Simulation summary

When orthorhombic Fe2RbS3 (#63) is calculated with DFT (r2SCAN), the vibrational free energy at 50 K is 36 meV per atom, the vibrational free energy at 100 K is 31 meV per atom, the vibrational free energy at 200 K is 11 meV per atom, the vibrational free energy at 298 K is -19 meV per atom, the vibrational free energy at 600 K is -153 meV per atom and the vibrational free energy at 1000 K is -389 meV per atom.
When tetragonal As4BeMgSi2 (#82) is calculated with DFT (r2SCAN), the vibrational free energy at 50 K is 48 meV per atom, the vibrational free energy at 100 K is 45 meV per atom, the vibrational free energy at 200 K is 32 meV per atom, the vibrational free energy at 298 K is 10 meV per atom, the vibrational free energy at 600 K is -97 meV per atom and the vibrational free energy at 1000 K is -297 meV per atom.
When YIrGe2 (Immm) is calculated with DFT (r2SCAN), the vibrational free energy at 50 K is 28 meV per atom, the vibrational free energy at 100 K is 24 meV per atom, the vibrational free energy at 200 K is 4 meV per atom, the vibrational free energy at 298 K is -27 meV per atom, the vibrational free energy at 600 K is -166 meV per atom and the vibrational free energy at 1000 K is -410 meV per atom.
When tetragonal CuGeInSe4 (#82) is calculated with r2SCAN+rVV10, the vibrational free energy at 50 K is 27 meV per atom, the vibrational free energy at 100 K is 21 meV per atom, the vibrational free energy at 200 K is -2 meV per atom, the vibrational free energy at 298 K is -36 meV per atom, the vibrational free energy at 600 K is -184 meV per atom and the vibrational free energy at 1000 K is -440 meV per atom.
We ran DFT (r2SCAN) on ScCo2Si2 (I4/mmm) and found that its vibrational free energy at 50 K is 53 meV per atom, its vibrational free energy at 100 K is 51 meV per atom, its vibrational free energy at 200 K is 42 meV per atom, its vibrational free energy at 298 K is 24 meV per atom, its vibrational free energy at 600 K is -70 meV per atom and its vibrational free energy at 1000 K is -253 meV per atom.
We ran DFT (r2SCAN) on Th2N2S (P-3m1) and found that its vibrational free energy at 50 K is 50 meV per atom, its vibrational free energy at 100 K is 47 meV per atom, its vibrational free energy at 200 K is 33 meV per atom, its vibrational free energy at 298 K is 11 meV per atom, its vibrational free energy at 600 K is -97 meV per atom and its vibrational free energy at 1000 K is -298 meV per atom.
We ran DFT (r2SCAN) on hexagonal yttrium scandate (YScO3) (#185) and found that its vibrational free energy at 50 K is 65 meV per atom, its vibrational free energy at 100 K is 64 meV per atom, its vibrational free energy at 200 K is 56 meV per atom, its vibrational free energy at 298 K is 41 meV per atom, its vibrational free energy at 600 K is -41 meV per atom and its vibrational free energy at 1000 K is -207 meV per atom.
We ran DFT (r2SCAN) on Ga3O3(PO4) (R3m) and found that its vibrational free energy at 50 K is 84 meV per atom, its vibrational free energy at 100 K is 83 meV per atom, its vibrational free energy at 200 K is 75 meV per atom, its vibrational free energy at 298 K is 61 meV per atom, its vibrational free energy at 600 K is -14 meV per atom and its vibrational free energy at 1000 K is -167 meV per atom.
When cubic Cr4CuGaS8 (#216) is calculated with DFT (r2SCAN), the vibrational free energy at 50 K is 46 meV per atom, the vibrational free energy at 100 K is 45 meV per atom, the vibrational free energy at 200 K is 33 meV per atom, the vibrational free energy at 298 K is 13 meV per atom, the vibrational free energy at 600 K is -90 meV per atom and the vibrational free energy at 1000 K is -286 meV per atom.
We ran DFT (r2SCAN) on baryte (barium sulfate) and found that its vibrational free energy at 50 K is 85 meV per atom, its vibrational free energy at 100 K is 82 meV per atom, its vibrational free energy at 200 K is 69 meV per atom, its vibrational free energy at 298 K is 49 meV per atom, its vibrational free energy at 600 K is -43 meV per atom and its vibrational free energy at 1000 K is -217 meV per atom.
We ran r2SCAN+rVV10 on rhombohedral NdSe2Tl (#166) and found that its vibrational free energy at 50 K is 16 meV per atom, its vibrational free energy at 100 K is 8 meV per atom, its vibrational free energy at 200 K is -23 meV per atom, its vibrational free energy at 298 K is -67 meV per atom, its vibrational free energy at 600 K is -244 meV per atom and its vibrational free energy at 1000 K is -540 meV per atom.
When monoclinic BaIn2P2 (#11) is calculated with r2SCAN+rVV10, the vibrational free energy at 50 K is 29 meV per atom, the vibrational free energy at 100 K is 24 meV per atom, the vibrational free energy at 200 K is 1 meV per atom, the vibrational free energy at 298 K is -32 meV per atom, the vibrational free energy at 600 K is -176 meV per atom and the vibrational free energy at 1000 K is -427 meV per atom.
When orthorhombic O4S3Y4 (#38) is calculated with DFT (r2SCAN), the vibrational free energy at 50 K is 53 meV per atom, the vibrational free energy at 100 K is 51 meV per atom, the vibrational free energy at 200 K is 40 meV per atom, the vibrational free energy at 298 K is 20 meV per atom, the vibrational free energy at 600 K is -79 meV per atom and the vibrational free energy at 1000 K is -268 meV per atom.
When tetragonal AgAlSiTe4 (#82) is calculated with r2SCAN+rVV10, the vibrational free energy at 50 K is 28 meV per atom, the vibrational free energy at 100 K is 21 meV per atom, the vibrational free energy at 200 K is -4 meV per atom, the vibrational free energy at 298 K is -40 meV per atom, the vibrational free energy at 600 K is -193 meV per atom and the vibrational free energy at 1000 K is -456 meV per atom.
When InGaVF6 (P312) is calculated with r2SCAN+U, the vibrational free energy at 50 K is 47 meV per atom, the vibrational free energy at 100 K is 43 meV per atom, the vibrational free energy at 200 K is 28 meV per atom, the vibrational free energy at 298 K is 3 meV per atom, the vibrational free energy at 600 K is -113 meV per atom and the vibrational free energy at 1000 K is -323 meV per atom.
We ran DFT (r2SCAN) on Ag2HgSiS4 (Pmn21) and found that its vibrational free energy at 50 K is 35 meV per atom, its vibrational free energy at 100 K is 29 meV per atom, its vibrational free energy at 200 K is 5 meV per atom, its vibrational free energy at 298 K is -28 meV per atom, its vibrational free energy at 600 K is -173 meV per atom and its vibrational free energy at 1000 K is -422 meV per atom.